- Fm3̄m Au(111) deposited on Fm3̄m Li₃Sb(111), coincidence cell 2: r2SCAN+rVV10 shortest interatomic distance across the interface 2.50 Å, interface dipole (ID) 2.45 eV
- Fm3̄m Ni(110) deposited on F4̄3m CdSe(110): r2SCAN+rVV10 shortest interatomic distance across the interface 2.39 Å, interface dipole (ID) -0.184 eV
- Im3̄m Fe(110) deposited on F4̄3m BeTe(110): r2SCAN+rVV10 shortest interatomic distance across the interface 2.32 Å, interface dipole (ID) 0.847 eV
- P4/nmm ZrSiS(001) deposited on P4₂/nmc ZrO₂(001): r2SCAN+rVV10 shortest interatomic distance across the interface 2.24 Å, interface dipole (ID) 0.426 eV